DFT results

hybrid DFT (HSE06) gives Cu2ZnIn2S5 (Cm) a theoretical band gap of 1.20 eV.